{"compound": "orthorhombic TiTaN", "space_group": "Pnma, #62", "method": "r²SCAN", "ε2^inter(0.5 eV)": 61, "ε2^inter(0.75 eV)": 51, "ε2^inter(1 eV)": 44, "ε2^inter(1.25 eV)": 31, "ε2^inter(1.5 eV)": 26, "ε2^inter(2 eV)": 21}